compound, space group, experiment, theory, remark, elastic tensor component C12 [GPa], largest on-site spin moment [Bohr magnetons], Poisson's ratio (Voigt–Reuss–Hill average), longitudinal sound velocity v_l (polycrystalline) [km s⁻¹]
Fe, Fm3̄m, "Fe (Im-3m): longitudinal speed of sound = 5960 m/s; Fe (α): Poisson's ratio = 0.29 (298 K, isotropic solid); Fe (γ (fcc), Fm-3m): ordered moment = 0.7 μB (for Fe, approximate, metastable γ-Fe at low temperature)", PBEsol, doubtful, 220.6, 0.416, 0.238, 7.656